Density: calculated and measured

Mn3(BO3)2 (Pnnm): calculated: HSE06 hybrid DFT 4.09 g/cm³; r2SCAN+U 4.07 g/cm³; r2SCAN meta-GGA 4.12 g/cm³ | experiment: 3.98 g/cm³ (jimboite); 4.09 g/cm³ (jimboite, calculated from cell, X-ray)
Tl2Mn2(SO4)3 (P213): calculated: r2SCAN+U+rVV10 5.13 g/cm³; r2SCAN+U 5 g/cm³ | experiment: 5.015 g/cm³ (langbeinite, X-ray density); 5.006 g/cm³ (langbeinite, X-ray density)
M-type hexaferrite BaFe12O19: calculated: r2SCAN+U 5.26 g/cm³ | experiment: 5.3 g/cm³ (magnetoplumbite, 298 K); 5.29 g/cm³ (M-type hexaferrite, ceramic, X-ray density, XRD Rietveld refinement); 5.295 g/cm³ (M-type)
γ-Ca2SiO4: calculated: PBE0 2.97 g/cm³; derived from the RPA on the volume (on r2SCAN's orbitals) 2.968 g/cm³; HSE06 hybrid DFT 2.97 g/cm³; r2SCAN meta-GGA 2.98 g/cm³; DFT (PBEsol) 2.995 g/cm³ | experiment: 2.97 g/cm³ (γ, 298 K)
BiCuNiS3 (P212121): calculated: r2SCAN meta-GGA 6.19 g/cm³ | experiment: 6.07 g/cm³ (mückeite)
PbPdF4 (I4/mcm): calculated: HSE06 hybrid DFT 6.77 g/cm³; DFT (PBE) 6.59 g/cm³; optB86b-vdW 6.83 g/cm³; PBE0 6.78 g/cm³; r2SCAN meta-GGA 6.9 g/cm³ | experiment: 6.92 g/cm³ (KBrF4 type, X-ray)
PbHfS3 (Pnma): calculated: DFT-LDA 7.25 g/cm³; DFT (PBE) 6.442 g/cm³; r2SCAN+rVV10 6.81 g/cm³; HSE06 hybrid DFT 7.007 g/cm³; r2SCAN meta-GGA 6.59 g/cm³ | experiment: 6.84 g/cm³ (orthorhombic, X-ray density)
Al2O3 (P63/mmc): calculated: DFT (PBEsol) 3.722 g/cm³; HSE06 hybrid DFT 3.764 g/cm³; r2SCAN meta-GGA 3.751 g/cm³ | experiment: 3.35 g/cm³ (χ)